Fe2P-type Mn₂P, (101̄0) facet
functional: r2SCAN
surface energy: 1.66 J/m²

CaGd₂Al₄SiO₁₂ (I4₁/acd), (100) facet
functional: r2SCAN
remark: may be polar
surface energy: 2.22 J/m²

4H-InAs, (213̄0) facet
functional: r2SCAN+rVV10
surface energy: 0.70 J/m²
experiment: InAs (F-43m): surface energy = 0.43 J/m² (single crystal, (110) face, indentation)

CoNiZnGa₅ (Pmn2₁), (111) facet, spin-unpolarized
functional: r2SCAN+rVV10
surface energy: 1.28 J/m²

BaHgTe2 (P21/c), (102) surface
functional: r2SCAN+rVV10
surface energy: 0.32 J/m²

Rb₂Ir₃Ge₂As (Cmcm), (010) facet
functional: r2SCAN
surface energy: 0.24 J/m²

Ni₁₁Ir₂₄Sb (Pmmm), (001) facet
functional: r2SCAN
surface energy: 2.20 J/m²

Zr15Ag2Hg2Sn (P42/m), (101) surface
functional: r2SCAN+rVV10
surface energy: 2.05 J/m²

monoclinic Pt₃Si, (110) facet
functional: r2SCAN
surface energy: 1.50 J/m²

Ba2Ti3O8 (Cmmm), (151) surface
functional: r2SCAN
surface energy: 1.00 J/m²

Li4BaSrCaSi2N6 (P1), (10-1) surface
functional: r2SCAN
remark: may be polar
surface energy: 0.88 J/m²

AgBi₅Nb₄O₁₈ (Pmc2₁), (100) facet
functional: r2SCAN
remark: may be polar
surface energy: 1.38 J/m²